Computed values

Calculations on a Sb substitutional on Pt (site 1 of 2) in TiPt3Te8 [P-3m1] (1 out of 12) with rVV10 yield a substitution energy of 1.3 eV. Calculations on a S substitutional on O (4-fold site) in perovskite YGaO3 [Pnma] (1 out of 24) with DFT-r2SCAN yield a substitution energy of 4.6 eV. With DFT-HSE06, we obtain for Pb substituting for Sn (site 2 of 3) in Ca2RhIr3Sn4 [C222] (1 in 12) a substitution energy of 1.0 eV. Calculations on Si substituting for Ga (site 3 of 3) in InGa5P6 [Pmm2] (1 in 10) with SevenNet-0+D3(BJ) (machine-learned potential) yield a substitution energy of 0.4 eV. With DFT-r2SCAN, we obtain for an Al substitutional on Cd (site 3 of 3) in ordered Mg0.125Cd0.875Te [I-42m] (1 out of 14) a substitution energy of 1.3 eV. With MACE-MPA-0 (machine-learned potential), we obtain for a Pb substitutional on Ga in ordered CaGa0.5Al0.5 [Cmcm] (1 out of 8) a substitution energy of 0.3 eV. Calculations on a Ca substitutional on Co in delafossite PdCoO2 (1 out of 7) with r2SCAN+rVV10 yield a substitution energy of -1.4 eV. Calculations on a Hg substitutional on Al (site 1 of 2) in Ga3Al2BAs6 [P3m1] (1 out of 6) with DFT-PBEsol yield a substitution energy of 1.7 eV. Calculations on a Sc substitutional on Mg in post-perovskite magnesium metasilicate (1 out of 6) with DFT-PBEsol yield a substitution energy of 0.6 eV. With DFT-HSE06, we obtain for an As substitutional on Si in Ti6GaSi [P-6m2] (1 out of 6) a substitution energy of -0.1 eV. With DFT-PBEsol, we obtain for an Al substitutional on Hg (site 1 of 3) in CrHg5O6 [C2/c] (1 out of 10) (remark: doubtful: two programs disagree under PBEsol) a substitution energy of -5.6 eV. With DFT-r2SCAN, we obtain for a Co substitutional on Fe in FeAsO4 (ferric arsenate) [C2] (1 out of 4) a substitution energy of 1.4 eV. Calculations on Sb substituting for Sn in NiAs-type SnCu [P63/mmc] (1 in 16) with AM05 (remark: doubtful: it includes the strain energy of another functional's geometry) yield a substitution energy of 0.1 eV. With PET-OMat-S (machine-learned potential), we obtain for a Gd substitutional on Cd in cubic cadmium sulfide [F-43m] (1 out of 16) a substitution energy of -2.5 eV. With DFT-r2SCAN, we obtain for an Os substitutional on Fe in Sc3Fe2Co7 [R-3m] (1 out of 6) (remark: doubtful: it includes the strain energy of another functional's geometry) a substitution energy of 0.5 eV. With PET-OMat-S (machine-learned potential), we obtain for Cd substituting for Al (site 1 of 3) in GaAl3Sb4 [Cc] (1 in 12) a substitution energy of 0.5 eV. With MACE-MPA-0 (machine-learned potential), we obtain for a Pb substitutional on In in InTe (indium monotelluride) [Fm-3m] (1 out of 16) a substitution energy of -0.1 eV. With rev-vdW-DF2, we obtain for a Bi substitutional on Sn in Ta6CoSn2 [P31m] (1 out of 6) (remark: doubtful: it includes the strain energy of another functional's geometry) a substitution energy of 1.1 eV. With PBEsol+D3, we obtain for a Br substitutional on P in chalcopyrite zinc silicon phosphide (1 out of 16) (remark: doubtful: it includes the strain energy of another functional's geometry) a substitution energy of 1.6 eV. With r2SCAN+SOC, we obtain for Ga substituting for Si (site 4 of 5) in Ta3Si5C8 [Pm] (1 in 10) (remark: doubtful: it includes the strain energy of another functional's geometry) a substitution energy of 0.2 eV. Calculations on an Ir substitutional on Ti in LiNbO3-type zinc metatitanate (1 out of 8) with MACE-MPA-0 (machine-learned potential) yield a substitution energy of 7.6 eV. Calculations on Mg substituting for Si in Si [Ia-3] (1 in 64) with DFT-r2SCAN yield a substitution energy of 1.2 eV. Calculations on a Cl substitutional on S (next to 1 Hf and 2 Ta) in HfTa2Pt2S10 [P-1] (1 out of 20) with rev-vdW-DF2 (remark: doubtful: it includes the strain energy of another functional's geometry) yield a substitution energy of -0.1 eV. With DFT-r2SCAN, we obtain for a Mn substitutional on Mg (site 2 of 4) in Mg6CuGa [Amm2] (1 out of 24) a substitution energy of 0.1 eV.